Computed values

Task: estimate the binary-encounter-Bethe (BEB) theory on Hartree-Fock orbitals with an ωB97M-V threshold result for gaseous TiCl4(OMe2) (name: tetrachloro(dimethyl ether)titanium) (remark: not checked against measurements; Hartree-Fock's electronic state may differ from DFT's).
Answer: electron-impact ionization rate coefficient (Maxwellian electrons, kT = 2 eV) 3.1e-16 m³/s, electron-impact ionization rate coefficient (Maxwellian electrons, kT = 3 eV) 3.1e-15 m³/s, electron-impact ionization rate coefficient (Maxwellian electrons, kT = 5 eV) 2.4e-14 m³/s and electron-impact ionization rate coefficient (Maxwellian electrons, kT = 10 eV) 1.4e-13 m³/s

Q: What does binary-encounter-Bethe (BEB) theory on Hartree-Fock orbitals with an ωB97M-V threshold give for gaseous BI2 (name: boron diiodide) (remark: not checked against measurements)?
A: The electron-impact ionization rate coefficient (Maxwellian electrons, kT = 2 eV) is 7.4e-16 m³/s, the electron-impact ionization rate coefficient (Maxwellian electrons, kT = 3 eV) is 4.9e-15 m³/s, the electron-impact ionization rate coefficient (Maxwellian electrons, kT = 5 eV) is 2.6e-14 m³/s and the electron-impact ionization rate coefficient (Maxwellian electrons, kT = 10 eV) is 1.1e-13 m³/s.

Q: What does binary-encounter-Bethe (BEB) theory on Hartree-Fock orbitals with an ωB97M-V threshold give for gaseous NiI(NH2) (name: amidoiodonickel) (remark: not checked against measurements; Hartree-Fock's electronic state may differ from DFT's)?
A: The electron-impact ionization rate coefficient (Maxwellian electrons, kT = 2 eV) is 6.9e-16 m³/s, the electron-impact ionization rate coefficient (Maxwellian electrons, kT = 3 eV) is 4.5e-15 m³/s, the electron-impact ionization rate coefficient (Maxwellian electrons, kT = 5 eV) is 2.3e-14 m³/s and the electron-impact ionization rate coefficient (Maxwellian electrons, kT = 10 eV) is 9.6e-14 m³/s.

Q: What does binary-encounter-Bethe (BEB) theory on Hartree-Fock orbitals with an ωB97M-V threshold give for gaseous GeFI2 (name: fluorodiiodogermyl radical) (remark: not checked against measurements)?
A: The electron-impact ionization rate coefficient (Maxwellian electrons, kT = 2 eV) is 5.8e-16 m³/s, the electron-impact ionization rate coefficient (Maxwellian electrons, kT = 3 eV) is 4.3e-15 m³/s, the electron-impact ionization rate coefficient (Maxwellian electrons, kT = 5 eV) is 2.5e-14 m³/s and the electron-impact ionization rate coefficient (Maxwellian electrons, kT = 10 eV) is 1.1e-13 m³/s.

Q: What does binary-encounter-Bethe (BEB) theory on Hartree-Fock orbitals with an ωB97M-V threshold give for gaseous Ir(C5Me5)(cod) (name: (1,5-cyclooctadiene)(pentamethylcyclopentadienyl)iridium) (remark: not checked against measurements; Hartree-Fock's electronic state may differ from DFT's)?
A: The electron-impact ionization rate coefficient (Maxwellian electrons, kT = 2 eV) is 2.2e-15 m³/s, the electron-impact ionization rate coefficient (Maxwellian electrons, kT = 3 eV) is 1.3e-14 m³/s, the electron-impact ionization rate coefficient (Maxwellian electrons, kT = 5 eV) is 7.2e-14 m³/s and the electron-impact ionization rate coefficient (Maxwellian electrons, kT = 10 eV) is 3.5e-13 m³/s.

Q: What does binary-encounter-Bethe (BEB) theory on Hartree-Fock orbitals with an ωB97M-V threshold give for gaseous MoFCl2 (name: dichlorofluoromolybdenum) (remark: not checked against measurements; Hartree-Fock's electronic state may differ from DFT's)?
A: The electron-impact ionization rate coefficient (Maxwellian electrons, kT = 2 eV) is 1.6e-16 m³/s, the electron-impact ionization rate coefficient (Maxwellian electrons, kT = 3 eV) is 1.6e-15 m³/s, the electron-impact ionization rate coefficient (Maxwellian electrons, kT = 5 eV) is 1.2e-14 m³/s and the electron-impact ionization rate coefficient (Maxwellian electrons, kT = 10 eV) is 6.8e-14 m³/s.

Q: What does binary-encounter-Bethe (BEB) theory on Hartree-Fock orbitals with an ωB97M-V threshold give for gaseous GeFBr (name: bromofluorogermylene) (remark: not checked against measurements)?
A: The electron-impact ionization rate coefficient (Maxwellian electrons, kT = 2 eV) is 2.1e-16 m³/s, the electron-impact ionization rate coefficient (Maxwellian electrons, kT = 3 eV) is 1.8e-15 m³/s, the electron-impact ionization rate coefficient (Maxwellian electrons, kT = 5 eV) is 1.2e-14 m³/s and the electron-impact ionization rate coefficient (Maxwellian electrons, kT = 10 eV) is 5.9e-14 m³/s.

Q: What does binary-encounter-Bethe (BEB) theory on Hartree-Fock orbitals with an ωB97M-V threshold give for gaseous Pt(O2CH)2 (name: bis(formato)platinum) (remark: not checked against measurements; Hartree-Fock's electronic state may differ from DFT's)?
A: The electron-impact ionization rate coefficient (Maxwellian electrons, kT = 2 eV) is 1.9e-16 m³/s, the electron-impact ionization rate coefficient (Maxwellian electrons, kT = 3 eV) is 1.7e-15 m³/s, the electron-impact ionization rate coefficient (Maxwellian electrons, kT = 5 eV) is 1.3e-14 m³/s and the electron-impact ionization rate coefficient (Maxwellian electrons, kT = 10 eV) is 7.7e-14 m³/s.

Q: What does binary-encounter-Bethe (BEB) theory on Hartree-Fock orbitals with an ωB97M-V threshold give for gaseous Hf(NH2)2(NMe2) (name: diamido(dimethylamido)hafnium) (remark: not checked against measurements; Hartree-Fock's electronic state may differ from DFT's)?
A: The electron-impact ionization rate coefficient (Maxwellian electrons, kT = 2 eV) is 1.9e-15 m³/s, the electron-impact ionization rate coefficient (Maxwellian electrons, kT = 3 eV) is 8.1e-15 m³/s, the electron-impact ionization rate coefficient (Maxwellian electrons, kT = 5 eV) is 3.5e-14 m³/s and the electron-impact ionization rate coefficient (Maxwellian electrons, kT = 10 eV) is 1.4e-13 m³/s.

Q: What does binary-encounter-Bethe (BEB) theory on Hartree-Fock orbitals with an ωB97M-V threshold give for gaseous InH2Me (name: dihydrido(methyl)indium) (remark: not checked against measurements)?
A: The electron-impact ionization rate coefficient (Maxwellian electrons, kT = 2 eV) is 2.5e-16 m³/s, the electron-impact ionization rate coefficient (Maxwellian electrons, kT = 3 eV) is 2e-15 m³/s, the electron-impact ionization rate coefficient (Maxwellian electrons, kT = 5 eV) is 1.2e-14 m³/s and the electron-impact ionization rate coefficient (Maxwellian electrons, kT = 10 eV) is 5.9e-14 m³/s.

Task: estimate the binary-encounter-Bethe (BEB) theory on Hartree-Fock orbitals with an ωB97M-V threshold result for gaseous SnF(OH)2 (name: fluorodihydroxotin) (remark: not checked against measurements).
Answer: electron-impact ionization rate coefficient (Maxwellian electrons, kT = 2 eV) 9.7e-17 m³/s, electron-impact ionization rate coefficient (Maxwellian electrons, kT = 3 eV) 8.7e-16 m³/s, electron-impact ionization rate coefficient (Maxwellian electrons, kT = 5 eV) 6.6e-15 m³/s and electron-impact ionization rate coefficient (Maxwellian electrons, kT = 10 eV) 4.1e-14 m³/s

Q: What does binary-encounter-Bethe (BEB) theory on Hartree-Fock orbitals with an ωB97M-V threshold give for gaseous Ni(PF3) (name: (trifluorophosphine)nickel) (remark: not checked against measurements; its ionization threshold is unsure; Hartree-Fock's electronic state may differ from DFT's)?
A: The electron-impact ionization rate coefficient (Maxwellian electrons, kT = 2 eV) is 2.7e-16 m³/s, the electron-impact ionization rate coefficient (Maxwellian electrons, kT = 3 eV) is 1.7e-15 m³/s, the electron-impact ionization rate coefficient (Maxwellian electrons, kT = 5 eV) is 9.2e-15 m³/s and the electron-impact ionization rate coefficient (Maxwellian electrons, kT = 10 eV) is 4.8e-14 m³/s.

Task: estimate the binary-encounter-Bethe (BEB) theory on Hartree-Fock orbitals with an ωB97M-V threshold result for gaseous H3PO4 (name: phosphoric acid) (remark: not checked against measurements).
Answer: electron-impact ionization rate coefficient (Maxwellian electrons, kT = 2 eV) 7.2e-17 m³/s, electron-impact ionization rate coefficient (Maxwellian electrons, kT = 3 eV) 7.7e-16 m³/s, electron-impact ionization rate coefficient (Maxwellian electrons, kT = 5 eV) 6.5e-15 m³/s and electron-impact ionization rate coefficient (Maxwellian electrons, kT = 10 eV) 4.3e-14 m³/s

Q: What does binary-encounter-Bethe (BEB) theory on Hartree-Fock orbitals with an ωB97M-V threshold give for gaseous SbO2(OH) (name: hydroxodioxoantimony) (remark: not checked against measurements)?
A: The electron-impact ionization rate coefficient (Maxwellian electrons, kT = 2 eV) is 6.8e-17 m³/s, the electron-impact ionization rate coefficient (Maxwellian electrons, kT = 3 eV) is 7.8e-16 m³/s, the electron-impact ionization rate coefficient (Maxwellian electrons, kT = 5 eV) is 6.7e-15 m³/s and the electron-impact ionization rate coefficient (Maxwellian electrons, kT = 10 eV) is 4.2e-14 m³/s.

Task: estimate the binary-encounter-Bethe (BEB) theory on Hartree-Fock orbitals with an ωB97M-V threshold result for gaseous SnCl (name: tin monochloride) (remark: not checked against measurements).
Answer: electron-impact ionization rate coefficient (Maxwellian electrons, kT = 2 eV) 8.2e-16 m³/s, electron-impact ionization rate coefficient (Maxwellian electrons, kT = 3 eV) 4.3e-15 m³/s, electron-impact ionization rate coefficient (Maxwellian electrons, kT = 5 eV) 2e-14 m³/s and electron-impact ionization rate coefficient (Maxwellian electrons, kT = 10 eV) 7.6e-14 m³/s

Q: What does binary-encounter-Bethe (BEB) theory on Hartree-Fock orbitals with an ωB97M-V threshold give for gaseous GeOF2 (name: difluorooxogermanium) (remark: not checked against measurements)?
A: The electron-impact ionization rate coefficient (Maxwellian electrons, kT = 2 eV) is 3.7e-17 m³/s, the electron-impact ionization rate coefficient (Maxwellian electrons, kT = 3 eV) is 4.3e-16 m³/s, the electron-impact ionization rate coefficient (Maxwellian electrons, kT = 5 eV) is 3.9e-15 m³/s and the electron-impact ionization rate coefficient (Maxwellian electrons, kT = 10 eV) is 2.7e-14 m³/s.